Calculated properties

[DFT (r2SCAN)] SnIrTe in P21/c: ρ = 10.69 g cm⁻³, decomposition energy (negative if stable) = 16 meV per atom, cohesive energy Ec = 4.61 eV/atom
[Boltzmann equation in r2SCAN+rVV10, with S's mass set to 79] ordered ZnTe0.5S0.5 in No. 160, temperature: 300, grain: 20, mass of: S, mass: 79.0: directionally averaged κL at 300 K from the r2SCAN phonon BTE with one element's mass altered = 9.71 W m⁻¹ K⁻¹, lattice thermal conductivity along the most conductive direction at 300 K (BTE, r2SCAN, atomic mass of one element changed) = 9.91 W m⁻¹ K⁻¹, lowest directional κL at 300 K (r2SCAN, phonon BTE, mass of one element altered) = 9.33 W m⁻¹ K⁻¹, κL,max/κL,min at 300 K (r²SCAN, BTE, mass of one element modified) = 1.06, mean phonon thermal conductivity of the isotopically pure crystal at 300 K from the Boltzmann transport equation in r2SCAN, with the mass of one element altered = 10.08 W m⁻¹ K⁻¹, mean phonon Γ/ω at 300 K (r2SCAN BTE, atomic mass of one species altered) = 1.37 %
[r2SCAN, harmonic] AlTi2O5 (aluminum titanium oxide) in No. 63: highest optical phonon frequency at the Gamma point calculated with r2SCAN without LO/TO splitting = 801 cm-1, frequency of the most unstable phonon mode from r2SCAN (negative, or 0 if all modes are stable) = -204 cm-1, lowest Γ-point optical phonon frequency (r2SCAN, negative if imaginary) = -21 cm-1, upper limit of the r2SCAN phonon spectrum = 819 cm-1, DFT (r2SCAN) frequency of the lowest-lying period-doubling lattice mode (imaginary taken as negative) = -187 cm-1
[r2SCAN+rVV10] Y3MgAl2 in P-3m1: plasma frequency anisotropy ωp,mid/ωp,max along the principal axes = 0.90, solar absorptance of a flat surface = 45 %, light transmittance τv of a layer of thickness 10 nm under daylight illumination = 18 %, LSPR quality factor −ε′/ε″ (λ = 633 nm) = 0.00, reflectance (633 nm) = 58 %, reflectance contrast between polarisations at 633 nm = 0 points
[DFT (r2SCAN)] Ti-Mo compound TiMo7 in No. 123: width of the photon-energy interval showing hyperbolic behaviour = 0.00 eV, metric chroma (C*) = 3, lightness index L* = 82, CIELAB a* = 0.00, yellowness (b*) = 3, lowest of the three principal plasma energies = 6.66 eV
[r2SCANh, of the electrons alone, at long wavelengths] Bi2WO6 in Pca21: birefringence δ = 0.047, index of refraction (n) = 2.318
[G0W0@r2SCAN] beta-sodium metaaluminate: smallest direct bandgap in single-shot GW (G₀W₀) with spin–orbit effects = 7.44 eV, smallest vertical gap minus band gap by single-shot GW including spin-orbit effects = 0.06 eV
[DFT (r2SCAN)] AgCrSnSe2S2 in Imm2, (121) surface: γ_surf = 0.48 J m-2
[DFT (r2SCAN)] Zr3CN2 in P-3m1: r2SCAN resistivity of a square wire of width 8 nm at 300 K, including any spin-orbit correction = 27.0 μΩ·cm, Drude scattering time τ at 300 K = 6.14 fs, phonon-limited resistivity at 77 K from the Ziman formula (r2SCAN, including any spin-orbit correction) = 1.19 μΩ·cm, plasma energy ħω_p (r2SCAN) = 7.15 eV, temperature coefficient of the phonon-limited resistivity at 300 K (r2SCAN, with any spin-orbit correction) = 0.449 % per K, r2SCAN electrical resistivity anisotropy ratio (max/min, including any SOC correction) = 1.01
[DFT (r2SCAN)] Rh-In compound Rh3In in No. 194: incompressibility = 213 GPa
[r2SCAN with independent particles and HSE06's gap, where absorption reaches 1 per μm] orthorhombic lanthanum scandate in No. 62, gap: HSE06, wavelength: 589, thickness: 500: optical absorption edge taken at α = 1 μm⁻¹ = 6.05 eV
[DFT (r2SCAN)] Na4SiO4 (tetrasodium orthosilicate) in No. 2, (101) slab: ionisation energy = 4.18 eV